the reaction ScI* + H* → Sc* + HI* on Sc/Si-terminated ScSi(010) (axes c < a < b); optB88-vdW//rev-vdW-DF2 (remark: this method puts whole depositions too far uphill); ΔEr (each adsorbed species calculated separately) 2.87 eV
decomposition of adsorbed OCCHCO to adsorbed CHCO and adsorbed CO on the Rh(100) surface; r2SCAN+rVV10//rev-vdW-DF2 (remark: not checked against measurements); ΔEr (each adsorbed species calculated separately) -0.96 eV
SiF2N(CH3)2* dissociation to N(CH3)2* and SiF2* on the Si termination of ZrSi2(021) (c < a < b setting); rev-vdW-DF2 (remark: not checked against measurements); ΔEr (each adsorbed species calculated separately) -0.44 eV
the reaction SiH2Cl2* → SiH2Cl* + Cl* on Si-terminated TaSi2(10-12) precovered with 6.5 I per nm², 1.53 nm² cell; RPBE//rev-vdW-DF2 (remark: not checked against measurements; the surface itself rearranges; an adsorbed state may be short-lived; it may split as it lands; the search may have missed a lower arrangement of the layer); ΔEr (each adsorbed species calculated separately) 2.65 eV
CH3CCHC(CH3)O* → CH3CCHCCH3* + O* on Co/Si-terminated CoSi2(110); r2SCAN+rVV10//rev-vdW-DF2 (remark: not checked against measurements); ΔEr (each adsorbed species calculated separately) -1.70 eV
PH3* → PH2* + H* on Al/Cu-terminated θ-CuAl2(101); RPBE//rev-vdW-DF2 (remark: not checked against measurements); ΔEr (each adsorbed species calculated separately) -0.37 eV
reaction Co(tmeda)(CH3)Cl* → Co(tmeda)Cl* + CH3* on Co(0001), tmeda: tetramethylethylenediamine; RPBE//rev-vdW-DF2 (remark: this method puts whole depositions too far uphill; a pose with a barely broken bond is lower); ΔEr (each adsorbed species calculated separately) -0.80 eV
Si(110) surface with each topmost Si atom bonded to one H atom, etch step (*Si)Si(OH)3 + H2O2(g) → *Si(OH) + Si(OH)4(g) (H2O2 breaking the last Si-Si back bond; once the site has reacted with 2 H2O), 1.25 nm² surface cell; HSE06-D3(BJ)//r2SCAN+rVV10 with a CCSD(T) cluster correction (remark: not checked against measurements; may include the relief of strain in an etched pit); reaction energy from separated reactants to separated products -6.64 eV; ΔE_rxn from isolated reactants to adsorbed products (before desorption) -7.30 eV; energy required to desorb the volatile reaction product 0.66 eV
amorphous SiO2 with 4.1 × 10¹⁴ OH groups/cm², reaction O-H* + O-Sn(OMe)3* → (O)2Sn(OMe)2* + MeOH (later ligand exchange; following O-H* + Sn(OMe)4 → O-Sn(OMe)3* + MeOH; the grafted Sn is bonded to one O and one OH of the surface), 1.45 nm² supercell; r2SCAN+rVV10 (remark: not checked against measurements; one patch of a glass that a learned potential made); reaction energy ΔE with the products at infinite separation 0.82 eV; reaction energy to the separated products, at the best site found 0.67 eV; surface reaction energy before desorption of the gaseous product -0.11 eV; ΔE for desorption of the volatile product 0.92 eV
otherwise adsorbate-free Ge(001)-(2×1), reaction Br* + H* → HBr(g) (recombinative desorption) at facing atoms of two dimer rows (Ge-Br and Sn-H), 2.56 nm² surface cell; r2SCAN+rVV10 (remark: not checked against measurements); reaction energy ΔEr to the isolated products 1.45 eV; ΔEr to the adsorbed product state, prior to desorption 0.99 eV; energy cost of desorbing the gaseous product from the surface 0.46 eV
GaF3(01-12) at its fivefold site, ligand transfer F* + NbCl5 → Cl* + NbFCl4, which hands Cl to a top Ga atom (originally bonded to 5 F), 2.01 nm² cell; r2SCAN+rVV10 (remark: not checked against measurements; the ligand ends on another atom); reaction energy from the separated reactants to the separated products -0.46 eV
the reaction CH2C(O)CHCHCHC* → CH2C(O)CCHCHC* + H* on Pt(111); rev-vdW-DF2 (remark: not checked against measurements); ΔEr (each adsorbed species calculated separately) 0.13 eV
AlH(CH3)2* → AlH(CH3)* + CH3* on F-precovered, Al-terminated Al3Ti(110) (15.0 F/nm²), surface cell area 1.4 nm²; RPBE//rev-vdW-DF2 (remark: this method puts whole depositions too far uphill; the surface itself rearranges; an adsorbed state may be short-lived; the layer rearranges into a lower form than its reference; the layer has a lower arrangement that the search missed; may include a further rebuilding of the surface); ΔEr (each adsorbed species calculated separately) -1.62 eV
decomposition of adsorbed CCCHO to adsorbed HCO and adsorbed C2 on the Ir(100) surface; RPBE//rev-vdW-DF2 (remark: not checked against measurements); ΔEr (each adsorbed species calculated separately) 0.12 eV
the reaction Ni(Me-amd)2* → Ni(CH3NC(CH3)NCH2)(Me-amd)* + H* on Ni/Si-terminated NiSi(010) (axes b < a < c), Me-amd: N,N'-dimethylacetamidinate; RPBE//rev-vdW-DF2 (remark: this method puts whole depositions too far uphill; the surface itself rearranges; may include a sideways shift of the top layer, which this method favours); ΔEr (each adsorbed species calculated separately) -0.15 eV
OH/H-terminated AlN(10-10) (one OH per surface Al, one H per surface N), etch step *Al + *NH + HCl(g) + H2O(g) → *Al-Cl + *NH-H + H2O(g) (HCl splitting its H-Cl bond over Al and NH, with H2O as the proton's relay), 0.93 nm² surface cell; RPBE//r2SCAN+rVV10 (remark: not checked against measurements; other bonds change too; the surface is metastable, as it has a lower form); ΔEr for the most favorable site identified (isolated reactants → isolated products) 1.88 eV
Co(tmeda)Cl2 + AlCl3 → Co(tmeda)Cl + AlCl4 with each species adsorbed on Al/Co-terminated CoAl(110), tmeda: tetramethylethylenediamine; RPBE//rev-vdW-DF2 (remark: this method puts whole depositions too far uphill; may include the slab's own magnetism; a bond is so stretched that an adsorbate may be little more than its pieces); ΔEr (each adsorbed species calculated separately) -0.73 eV
bare Mo(110) surface, reaction Ti(NMe2)3* → Ti(NMe2)2* + NMe2* (further dissociation; following Ti(NMe2)4 → Ti(NMe2)3* + NMe2*; the grafted Ti is bonded to four Mo of the surface), 1.12 nm² surface cell; rev-vdW-DF2//r2SCAN+rVV10 (remark: not checked against measurements); net energy change on reaction, ΔE 0.38 eV
the reaction CH3OH* → CH2OH* + H* on Ru(0001) precovered with 1.9 (MeCp) per nm², 1.59 nm² cell; RPBE//rev-vdW-DF2 (remark: not checked against measurements); ΔEr (each adsorbed species calculated separately) 0.07 eV
reaction HfH(cyclo[CCHCHCHCH])Cp(NH)Cl* → HfH(cyclo[CCHCHCHCH])Cp(NH)* + Cl* on Hf/N-terminated HfN(100); rev-vdW-DF2 (remark: this method puts whole depositions too far uphill); ΔEr (each adsorbed species calculated separately) -0.09 eV
surface step AlH3Cl* + RuCl3* → RuHCl3* + AlH2Cl* on the Al/Ru-terminated (110) face of RuAl; r2SCAN+rVV10//rev-vdW-DF2 (remark: this method puts whole depositions too far uphill; the slab's lower magnetic state isn't used); ΔEr (each adsorbed species calculated separately) -1.17 eV
hydrogenated amorphous silicon carbide (SiC:H) with 42% H (modelled as Si40C44H60), reaction Si-C + HBr → Si-Br + H-C of one molecule with one Si-C bond, at one 1.88 Å bond picked as typical, with the attacked Si bonded to 4 C, and the leaving C to 2 H and 2 Si at angles of 107°, 108° and 111° to the bond; r2SCAN on r2SCAN+rVV10 geometries (remark: the same calculation in r2SCAN+rVV10 missed its lab check on reaction energies; the glass is a bond-switching model); ΔE_rxn (vs. free molecule + empty glass, negative = favourable) 1.73 eV
reaction Al(CH3)3* → Al(CH3)2* + CH3* on Al-terminated γ-TiAl(110) precovered with 3.7 CH3CH(CH3)O per nm², surface cell area 1.37 nm²; RPBE//rev-vdW-DF2 (remark: this method puts whole depositions too far uphill; an adsorbed state may be short-lived; it may split as it lands; the layer rearranges into a higher form than its reference, and a lower one may exist; the search may have missed a lower arrangement of the layer); ΔEr (each adsorbed species calculated separately) 0.29 eV
otherwise clean Si(001)-2×1, with its top layer of Ge, reaction Si2H5* → SiH(SiH3)* + H* (decomposition of an adsorbed fragment; the group's H moves to a surface Ge atom that is two bonds from its site, and its Si atom bonds to a surface Ge atom that is two bonds from its site) at the two atoms of one dimer (Ge-Si2H5 and Ge-H), 2.36 nm² cell; RPBE//r2SCAN+rVV10 (remark: not checked against measurements; a state with two lone dangling bonds may have a lower, spin-polarized form; the reference surface relaxed to a lower form); net energy change on reaction, ΔE 0.26 eV
the reaction CH2CH* → CH2C* + H* on Si-terminated HfSi(210) (axes b < c < a); rev-vdW-DF2 (remark: not checked against measurements); ΔEr (each adsorbed species calculated separately) 0.22 eV
organosilicate glass (SiCOH) with CH3/Si = 1/3 (Si30C10O55H30 model), reaction Si-CH3 + CH3OH → Si-OCH3 + CH4 of one molecule with one Si-CH3 bond, for one 1.83 Å Si–C bond selected for low transition-state energy, attacked Si coordinated by 3 O and 1 C, leaving C by 3 H and 1 Si, at 108°, 112° and 113° to the breaking bond; r2SCAN+rVV10 (remark: this method missed its lab check on reaction energies; the glass is a bond-switching model); energy change on reaction (starting from the free gas and the empty glass, by-product lost to the gas phase, negative if energetically favoured) -1.31 eV
the reaction Ni(tmeda)Cl2* → NiCl2* + tmeda* on Ni(111), tmeda: tetramethylethylenediamine; rev-vdW-DF2 (remark: this method puts whole depositions too far uphill); ΔEr (each adsorbed species calculated separately) -0.48 eV
glassy MgSiO3, reaction Mg-O + HCl → Mg-Cl + H-O of one molecule with one Mg-O bond, at one 1.91 Å bond chosen for a low-lying TS, where the attacked Mg has 5 O neighbors and the leaving O has 1 Si and 2 Mg, at 88° and 170° to the bond; r2SCAN on r2SCAN+rVV10 geometries (remark: the same calculation in r2SCAN+rVV10 missed its lab check on reaction energies; a learned potential made the glass; other bonds change too; the search is unsure in glasses with a metal; the molecule falls apart with no barrier; the attacked bond doesn't fully break); ΔE_rxn (vs. free molecule + empty glass, negative = favourable) -1.00 eV
(0001) surface of β-Si3N4 with 6.0 NH2 nm⁻² and 6.0 NH nm⁻², etch step (*N)2Si(OH)2 + H3PO4(g) → (*N)Si(OH)2(OPO(OH)2)···*NH (H3PO4 adding across the Si-N back bond; once the site has reacted with 1 H2O; the site also has a dative bond to *NH2), 1.50 nm² surface cell; rev-vdW-DF2//r2SCAN+rVV10 (remark: not checked against measurements); energy change from the separated reactants to the product -0.61 eV
glassy ZnSnO3, reaction Zn-O + H2 → Zn-H + H-O of one molecule with one Zn-O bond, at one typical 2.06 Å bond of the attacked ZnO5 unit, leaving-group O attached to 2 Sn and 2 Zn, its other bonds at 104°, 109° and 110° to this one; r2SCAN+rVV10 (remark: this method missed its lab check on reaction energies; a learned potential made the glass; the search is unsure in glasses with a metal; reducing the cations instead may be far more favourable; the attacked bond doesn't fully break); ΔE_rxn (vs. free molecule + empty glass, negative = favourable) 1.31 eV
SiI2N(CH3)2* → N(CH3)2* + SiI2* on the Si/Ti-terminated C54-TiSi2(131) surface, indexed with a < b < c; RPBE//rev-vdW-DF2 (remark: not checked against measurements; an adsorbate has partly split); ΔEr (each adsorbed species calculated separately) -0.12 eV
reaction ZrCpCl3* + H* → ZrCl3* + CpH* on Al-terminated D023-ZrAl3(110); optB88-vdW//rev-vdW-DF2 (remark: this method puts whole depositions too far uphill); ΔEr (each adsorbed species calculated separately) 0.68 eV